{"compound": "Ag₂BeS₄Si", "space_group": "Pc", "method": "r2SCAN+rVV10", "formation energy [eV per atom]": -0.7}
{"compound": "InNOZn", "space_group": "P3m1", "method": "DFT-r2SCAN", "formation energy [eV per atom]": -0.8}
{"compound": "NbO₄Zr", "space_group": "C2/m", "method": "DFT-r2SCAN", "formation energy [eV per atom]": -3.2}
{"compound": "InNa₃O₄Rb₂", "space_group": "Pnnm", "method": "HSE06+D3", "formation energy [eV per atom]": -1.5}
{"compound": "sodium monophosphide", "space_group": "P2₁2₁2₁", "method": "r2SCAN+rVV10", "formation energy [eV per atom]": -0.5}
{"compound": "Cu2HgGeTe2Se2", "space_group": "C2", "method": "r2SCAN+rVV10", "formation energy [eV per atom]": -0.2}
{"compound": "ZrGeTe3", "space_group": "Pnma", "method": "r2SCAN+D4", "formation energy [eV per atom]": -0.6}
{"compound": "BaMg4Pd", "space_group": "Pmma", "method": "DFT-r2SCAN", "formation energy [eV per atom]": -0.3}
{"compound": "Si₃Sn", "space_group": "P4̄m2", "method": "DFT-r2SCAN", "formation energy [eV per atom]": 0.1}
{"compound": "O₆ScY₃", "space_group": "Ia3̄", "method": "r2SCAN+rVV10", "formation energy [eV per atom]": -3.9}
{"compound": "Pd4AuB", "space_group": "C2/c", "method": "DFT-r2SCAN", "formation energy [eV per atom]": -0.2}
{"compound": "PtTe2", "space_group": "P-3m1", "method": "r2SCAN+rVV10", "formation energy [eV per atom]": -0.4, "lab value": "formation enthalpy = -14 kcal/mol (298 K)"}